Computed values

formula, space group, method, lowest optical phonon frequency at Γ (imaginary shown as negative) [cm-1]
Mn₂Ta, P6₃/mmc, r2SCAN, 71.74
Pt3Zn3Sn2, P-6m2, PET-OMat-S (machine-learned potential), 26.71